At the PBEsol level, the band of the symmetric Si-C stretch of CH3 bonded to Si (mixed with the symmetric Si-O stretch of O bonded to two Si; one mode per cell) at the reacting site before the step O-SiMe3* + ZrCp(NMe2)3 → O-Zr(C5H5)(NMe2)2* + SiMe3(NMe2) (earlier: SiMe3(NMe2) binds at O-H and loses NMe2 as HNMe2) on α-cristobalite SiO2(101) with 4.9 single silanols per nm² (1.6 nm² cell) shows an average length of the stretching bonds of 1.864 Å.